First-principles data

crystal, symmetry, theory, surface formation energy [J/m2]
orthorhombic BiAlTeO₆(1 0 0) surface, #33, r2SCAN, 1.03